Computed values

With optPBE-vdW, we obtain for Pd2AuIn [P4/mmm] a formation energy of -0.41 eV/atom.
With DFT-PBEsol, we obtain for monoclinic Ga<sub>5</sub>P<sub>4</sub>Sb [Cm] a formation energy of -0.32 eV/atom.
With DFT-PBEsol, we obtain for rhombohedral SrBiO<sub>3</sub> [R3] a formation energy of -1.87 eV/atom.
Calculations on trigonal Y<sub>3</sub>AgZn<sub>2</sub> [P-3m1] with r2SCAN+SOC yield a formation energy of -0.38 eV/atom.
With MACE-MPA-0 (machine-learned potential), we obtain for Ta4RhCu [Cmmm] a formation energy of -0.07 eV/atom.
With SCAN, we obtain for orthorhombic Ba<sub>2</sub>Mg<sub>3</sub>CdSb<sub>4</sub> [C222] (remark: doubtful: it includes the strain energy of another functional's geometry) a formation energy of -0.78 eV/atom.
Calculations on triclinic Ca<sub>2</sub>Al<sub>4</sub>Se<sub>3</sub>S<sub>5</sub> [P1] with DFT-r2SCAN yield a formation energy of -1.55 eV/atom.
With MACE-MPA-0 (machine-learned potential), we obtain for CdSn2Se3 [P-3m1] a formation energy of -0.45 eV/atom.
Calculations on GaAl2P3 [Pmn21] with revTPSS (remark: doubtful: it includes the strain energy of another functional's geometry) yield a formation energy of -0.52 eV/atom.
Calculations on hexagonal CaNiAg<sub>4</sub> [P-6m2] with r2SCAN+rVV10 yield a formation energy of -0.02 eV/atom.
Calculations on InAl3As4 [P3m1] with SevenNet-l3i5 (machine-learned potential) yield a formation energy of -0.41 eV/atom.
With DFT-r2SCAN, we obtain for TaAu3 [Pmmn] a formation energy of -0.02 eV/atom.
Calculations on monoclinic BaSr<sub>2</sub>CaSe<sub>2</sub>S<sub>2</sub> [P2/m] with SG4 (remark: doubtful: it includes the strain energy of another functional's geometry) yield a formation energy of -1.98 eV/atom.
Calculations on Hf2W3CN4 [P3m1] with WC (remark: doubtful: it includes the strain energy of another functional's geometry) yield a formation energy of -0.84 eV/atom.
With DFT-HSE06, we obtain for rhombohedral NiZnSn<sub>2</sub>O<sub>6</sub> [R3] a formation energy of -1.56 eV/atom.
With DFT-PBEsol, we obtain for RbLi2SbBr6 [R-3] a formation energy of -1.36 eV/atom.
With DFT-r2SCAN, we obtain for CsRbIn2O2 [Cm] a formation energy of -1.24 eV/atom.
Calculations on tetragonal TiRuIrSn [I-4m2] with DFT-HSE06 (remark: doubtful: it includes the strain energy of another functional's geometry) yield a formation energy of -0.76 eV/atom.
Calculations on cubic Mg<sub>2</sub>Sc<sub>6</sub>C [Fm-3m] with MACE-MPA-0 (machine-learned potential) yield a formation energy of -0.19 eV/atom.
With SG4, we obtain for NaAg3Cl2I2 [C2] (remark: doubtful: it includes the strain energy of another functional's geometry) a formation energy of -0.59 eV/atom.
Calculations on ordered CdS0.25Se0.25Te0.5 [Cm, #8] with DFT-r2SCAN yield a formation energy of -0.65 eV/atom.
Calculations on tetragonal MoPt<sub>2</sub>Ni [P4/mmm] with AM05 (remark: doubtful: it includes the strain energy of another functional's geometry) yield a formation energy of -0.24 eV/atom.
With DFT-PBEsol, we obtain for orthorhombic Ba<sub>2</sub>Ir<sub>2</sub>RhAuB<sub>4</sub> [C222] a formation energy of -0.31 eV/atom.
With mBEEF, we obtain for hexagonal LuLiO<sub>2</sub> [P6<sub>3</sub>/mmc] a formation energy of -3.10 eV/atom.